When intergranular diffusion of Al along the Σ9 (114)[1-10] symmetric tilt boundary in fcc Cu is calculated with r2SCAN (remark: this method missed its lab check), the energy of the substitutional Al above the most stable state of Al there is 0.00 eV, the energy of the pair of substitutional Al and a vacancy on Cu sites above the most stable state of Al there is 0.86 eV and the energy of the Al interstitial or interstitialcy above the most stable state of Al there is 1.76 eV.

When diffusion of aluminum along the Σ3 (111)[1-10] symmetrical tilt grain boundary in face-centered cubic iridium is calculated with RPBE (remark: the same calculation in r2SCAN missed its lab check), the energy of the substitutional Al above the most stable state of Al there is 0.00 eV and the energy of the pair of substitutional Al and a vacancy on Ir sites above the most stable state of Al there is 1.17 eV.